First-principles data

Compound, Symmetry, System, Method, Result
CrRuCuGa, P4mm, at 12 GPa, DFT (PBEsol), net magnetic moment μ 0.00 μB/atom
PbCl2, No. 225, "under uniaxial strain of +3% in the [110] direction, other dimensions fixed", DFT (PBEsol), ΔE vs. the undeformed cell 4.429 meV per atom; longitudinal stress in uniaxial tension (+) or compression (−) 1.665 GPa
BeZn2S2Se, No. 44, -, GLLB-SC, computed lowest direct bandgap 4.264 eV
In2GaAs3, I-4m2, -, HSE06 hybrid DFT, computed bandgap 0.63 eV